Computed values

[PBEsol] GeHf₂N₈Si₂Sn (space group Pm, #6): average distance from Sn to its 4 nearest neighbors = 2.029 Å, average distance from Hf to its 4 nearest neighbors = 2.020 Å
[PBEsol] SnSi4 (space group C2): average distance from Sn to its 4 nearest neighbors = 2.578 Å
[r²SCAN] HfO₈Si₂Sn (space group Fmm2, #42): average distance from Sn to its 4 nearest neighbors = 1.912 Å
[PBE] Ge₆Pb₅Si₈Sn (space group Pm, #6): average distance from Sn to its 4 nearest neighbors = 2.618 Å, average distance from Pb to its 4 nearest neighbors = 2.685 Å
[PBE] GeSi₅Sn₂ (space group Pm, #6): average distance from Sn to its 4 nearest neighbors = 2.614 Å, average distance from Ge to its 4 nearest neighbors = 2.502 Å
[PBEsol] TiSn2O6 (space group C222): average distance from Sn to its 4 nearest neighbors = 1.938 Å
[PBEsol] SnSi2 (space group Cm): average distance from Sn to its 4 nearest neighbors = 2.602 Å
[PBE] GeN₈Si₃SnZr (space group Pm, #6): average distance from Sn to its 4 nearest neighbors = 2.023 Å, average distance from Zr to its 4 nearest neighbors = 2.026 Å
[PBEsol] GeO₈Si₂Sn (space group P1, #1): average distance from Sn to its 4 nearest neighbors = 1.950 Å
[PBEsol] Ge₅N₈Sn (space group Pm, #6): average distance from Sn to its 4 nearest neighbors = 1.992 Å, average distance from Ge to its 4 nearest neighbors = 1.854 Å
[r²SCAN] Ge₁₁Sn₅ (space group Pm, #6): average distance from Sn to its 4 nearest neighbors = 2.686 Å